Simulation summary

| formula | case | method | remark | shortest bond from adsorbate Nb to surface Rh [Å] | shortest bond from adsorbate Cl to surface Rh [Å] | largest-magnitude change in Nb-Cl bond length on adsorption (signed) [Å] |
|---|---|---|---|---|---|---|
| NbCl$_{5}$ on an otherwise clean Rh(111) surface | adsorbed without dissociation, 1.01/nm² | r2SCAN+rVV10 | at best metastable, as a reacted form is lower in r2SCAN+rVV10 | 2.42 | 2.38 | 0.370 |